Calculated properties

HSE06+D3 run on C6F15P [#148], at 3 GPa finished: ΔV/V_0 = -13.93 %
DFT-r2SCAN run on TaLaO4 [#88], at 10 GPa finished: ΔV/V_0 = -7.281 %
DFT-r2SCAN run on Au2ScYSi2 [#156], at 12 GPa finished: ΔV/V_0 = -8.623 %
DFT-HSE06 run on chalcopyrite InCuS2 [#122], at 4.5 GPa finished: ΔV/V_0 = -6.093 %
DFT-r2SCAN run on GaIn5Te8 [#82], at 2 GPa finished: ΔV/V_0 = -6.336 %
r2SCAN+D3(BJ) run on C10H6O6 [C2/c], at 6 GPa finished: ΔV/V_0 = -18.17 %
DFT-r2SCAN run on Cd7S5SeTe [#160], at 4.5 GPa finished: ΔV/V_0 = -5.156 %
HSE06+D3 run on CS14 [R-3m], at 1 GPa finished: ΔV/V_0 = -10.90 %
DFT-r2SCAN run on YTaO4 [P-4m2], at 2.5 GPa finished: ΔV/V_0 = -1.288 %
DFT-r2SCAN run on Cd5OTe4 [#119], at 1.5 GPa finished: ΔV/V_0 = -2.898 %
DFT-r2SCAN run on Al2In3BP6 [#156], at 1.5 GPa finished: ΔV/V_0 = -1.783 %
DFT-r2SCAN run on Sn2Ni2Pd7Sb [#164], at 8 GPa finished: ΔV/V_0 = -4.180 %
DFT-HSE06 run on AgYBa2O4 [#123], at 5 GPa finished: ΔV/V_0 = -5.428 %
r2SCAN+D3(BJ) run on SeO3 [#114], at 2 GPa finished: ΔV/V_0 = -8.302 %
r2SCAN+D3(BJ) run on ZnS2C2Se6F6 [#148], at 4 GPa finished: ΔV/V_0 = -14.44 %
DFT-r2SCAN run on NiMn4Ta5 [#123], at 4 GPa finished: ΔV/V_0 = -1.559 %